Computed values

| Compound | Space group | Method | Remark | Result |
|---|---|---|---|---|
| SrAlSiN3 | Cc, No. 9 | r²SCAN | - | magnetic moment per atom 0.00 μ_B/atom |
| bcc tungsten (100)/AlGaN2 (010) [wurtzite (10-10)] Schottky contact | - | r2SCAN+rVV10 with HSE06 band edges | this method failed a lab check: a barrier's change between two metals on one substrate | n-type barrier height 1.99 eV; p-type barrier height 2.40 eV |
| cubic carbon (110) covered by NdPdBi (110) | - | r2SCAN+rVV10 | - | minimum interfacial distance 2.15 Å |
| gallium nitride/a-Si0.8Ge0.2O2 interface | - | dielectric-dependent PBE0 | a learned potential made the glass | calculated band-gap energy of the gate insulator 8.89 eV |